Task: estimate the HSE06 result for Pb2ZnO5 (Cmcm, #63).
Answer: theoretical band gap 0.83 eV

Task: estimate the HSE06 result for MgSc2Te4 (C2/m).
Answer: theoretical band gap 1.30 eV

Q: What does an optimally tuned hybrid with spin-orbit coupling give for Ag2HgSiTe2S2 (C2, #5)?
A: The theoretical band gap is 1.35 eV.

Q: What does HSE06 give for NiAl15W8O48 (C2, #5)?
A: The theoretical band gap is 2.37 eV.